| crystal | system | method | remark | E_mig [eV] |
|---|---|---|---|---|
| GaP | Cl_i migration, path: the lowest for long-range travel, charge -1 | hybrid DFT (HSE06) | not checked against measurements | 0.67 |